{"formula": "gas-phase reaction of PtCl2(CO)2 with HI giving the oxidative-addition product PtHCl2I(CO)2", "xc": "r²SCAN-D4//ωB97X-D3(BJ)", "remark": "the same calculation in ωB97M-V missed its lab check on transition metals' reaction enthalpies", "reaction enthalpy ΔH_r (298 K) [kJ mol⁻¹]": 64.8}
{"formula": "bulk MnCl2", "sg": "R-3m", "case": "etch reaction MnCl2(s) + NH3(g) → MnCl(NH2)(g) + HCl(g)", "xc": "r²SCAN+rVV10", "overall reaction energy per removed atom [eV]": 3.62}
{"formula": "cubic Y2O3", "sg": "No. 206", "case": "iron-on-yttrium substitution, charge -1, spin 2, on the Y site with 6 O at a mean 2.28 Å, about Ci symmetry, nucleus: Fe with 6 O at 2.22 to 2.31 Å, part of the defect and with the most spin", "xc": "DD-PBE0 on HSE06 geometries", "Voronoi spin population of the atom [electrons]": 3.773}
{"formula": "amorphous InGaZnO_x (In/Ga/Zn molar ratio 2/1/2)", "case": "O atom (bonded to 3 In and 1 Zn at 2.06 to 2.18 Å), defect-free quenched configuration #5", "xc": "HSE06 on r²SCAN geometries", "remark": "such values missed their lab check; a learned potential made the glass", "¹⁷O quadrupolar coupling constant C_Q [MHz]": -2.25}